At the PBEsol level, orthorhombic La2ScS3 (Immm, No. 71) shows a formation energy of -2.09 eV/atom.

At the PBEsol level, hexagonal CoCu (P-6m2, No. 187) shows a formation energy of 0.16 eV/atom.

At the PBE level, orthorhombic Fe8SeSTe6 (Amm2, No. 38) (remark: doubtful) shows a formation energy of -0.12 eV/atom.

At the PBE+D3 level, monoclinic MgCd2O3 (Cm, No. 8) shows a formation energy of -1.69 eV/atom.